Calculated properties

crystal & case & method & remark & ground-state Bader charge of Si [e] & QTAIM charge of Si in the presence of the core hole, including the hole's charge [e] \\
\hline
clean NiSi(010) slab (Miller indices referred to the Pnma cell with b shortest) & surface Si atom (bonded to 4 Ni and Si, and to Si of the adsorbate; 0.1 Å above the adsorbate-free surface's top heavy atom) beside intact adsorbed SiH3, coverage = 0.89/nm2 & r2SCAN on r2SCAN+rVV10 geometries & the thin slab distorts; the surface is metastable, as it has a lower form; at best metastable, as a reacted form is lower & 0.29 & -0.78 \\